We ran r2SCAN+rVV10 on CsTlSiTe2S in C2/m and found that its number of electrons in occupied 5s states per Te atom is 1.8, its centre of gravity of the occupied Te 5s states with respect to the top of the valence band is -10.08 eV, its number of electrons in occupied 5p states per Te atom is 4.5, its centre of gravity of the occupied Te 5p states with respect to the top of the valence band is -1.35 eV, its number of electrons in occupied 3p states per S atom is 4.7 and its centre of gravity of the occupied S 3p states with respect to the top of the valence band is -3.39 eV.

We ran DFT (r2SCAN) on AgSrBa in No. 12 and found that its number of electrons in occupied 5p states per Ba atom is 6.0, its mean energy of the filled barium 5p states measured from the Fermi level is -14.45 eV, its number of electrons in occupied 4d states per Ag atom is 9.9 and its mean energy of the filled silver 4d states measured from the Fermi level is -4.85 eV.

We ran DFT (r2SCAN) on AlCo2Nb2 in No. 127 and found that its number of electrons in occupied 4d states per Nb atom is 4.4, its mean energy of the filled niobium 4d states measured from the Fermi level is -2.82 eV, its number of electrons in occupied 3d states per Co atom is 7.8, its mean energy of the filled cobalt 3d states measured from the Fermi level is -2.38 eV, its number of electrons in occupied 3p states per Al atom is 2.3 and its mean energy of the filled aluminum 3p states measured from the Fermi level is -3.30 eV.

We ran DFT (r2SCAN) on In2Cu9Ti in No. 166 and found that its number of electrons in occupied 5p states per In atom is 2.6 and its mean energy of the filled indium 5p states measured from the Fermi level is -3.84 eV.

When Ga2RhMg in No. 63 is calculated with DFT (r2SCAN), the number of electrons in occupied 4d states per Rh atom is 8.5, the mean energy of the filled rhodium 4d states measured from the Fermi level is -2.74 eV, the number of electrons in occupied 4s states per Ga atom is 1.2, the mean energy of the filled gallium 4s states measured from the Fermi level is -6.52 eV, the number of electrons in occupied 4p states per Ga atom is 2.4 and the mean energy of the filled gallium 4p states measured from the Fermi level is -3.53 eV.

We ran DFT (r2SCAN) on Ca5YPd6 in Cmmm and found that its number of electrons in occupied 4d states per Y atom is 2.0, its mean energy of the filled yttrium 4d states measured from the Fermi level is -2.45 eV, its number of electrons in occupied 4d states per Pd atom is 9.6 and its mean energy of the filled palladium 4d states measured from the Fermi level is -2.86 eV.

We ran r2SCAN+rVV10 on Np3LaNa4Se8 in No. 166 and found that its number of electrons in occupied 4p states per Se atom is 4.7 and its centre of gravity of the occupied Se 4p states with respect to the top of the valence band is -2.86 eV.

We ran r2SCAN+rVV10 on C18H11ClN2S in No. 2 and found that its number of electrons in occupied 2p states per C atom is 2.8, its centre of gravity of the occupied C 2p states with respect to the top of the valence band is -4.77 eV, its number of electrons in occupied 1s states per H atom is 0.7, its centre of gravity of the occupied H 1s states with respect to the top of the valence band is -5.73 eV, its number of electrons in occupied 2p states per N atom is 3.6 and its centre of gravity of the occupied N 2p states with respect to the top of the valence band is -3.23 eV.

We ran r2SCAN+rVV10 on RbCsGeSe2S in No. 12 and found that its number of electrons in occupied 5p states per Cs atom is 6.0, its centre of gravity of the occupied Cs 5p states with respect to the top of the valence band is -7.66 eV, its number of electrons in occupied 4p states per Rb atom is 6.0, its centre of gravity of the occupied Rb 4p states with respect to the top of the valence band is -10.16 eV, its number of electrons in occupied 4s states per Ge atom is 1.2 and its centre of gravity of the occupied Ge 4s states with respect to the top of the valence band is -9.25 eV.

When UCoSiC in P4/nmm is calculated with DFT (r2SCAN), the number of electrons in occupied 6d states per U atom is 2.7, the number of electrons in occupied 5f states per U atom is 2.7, the mean energy of the filled uranium 5f states measured from the Fermi level is -1.09 eV, the number of electrons in occupied 3d states per Co atom is 8.0, the mean energy of the filled cobalt 3d states measured from the Fermi level is -2.13 eV and the number of electrons in occupied 3p states per Si atom is 2.6.

We ran DFT (r2SCAN) on CuSr3Ge3 in No. 12 and found that its number of electrons in occupied 3d states per Cu atom is 9.8, its mean energy of the filled copper 3d states measured from the Fermi level is -2.85 eV, its number of electrons in occupied 4s states per Ge atom is 1.6, its mean energy of the filled germanium 4s states measured from the Fermi level is -8.15 eV, its number of electrons in occupied 4p states per Ge atom is 3.6 and its mean energy of the filled germanium 4p states measured from the Fermi level is -1.94 eV.

When Ba3Te2Se in Immm is calculated with r2SCAN+rVV10, the number of electrons in occupied 4p states per Se atom is 5.5 and the centre of gravity of the occupied Se 4p states with respect to the top of the valence band is -1.16 eV.